Calculated properties

Formula & System & Functional & Remark & Core-level Ti 2p3/2 binding energy (from the vacuum level of the adsorbate-free surface, calibrated to one measured line) [eV] \\
\hline
hydroxylated anatase TiO2(001), with 4.7 terminal OH per nm² & surface Ti atom (bonded to 5 O, and to N of the adsorbate; 1.6 Å below the adsorbate-free surface's top heavy atom) beside intact adsorbed BuNH2, coverage 0.78 per nm² & HSE06 ΔSCF on r2SCAN+rVV10 geometries & the real surface's full reconstruction is left out; its calibration, in a metal, may not carry over; at best metastable, as a reacted form is lower; less sure for a transition metal in a compound & 463.62 \\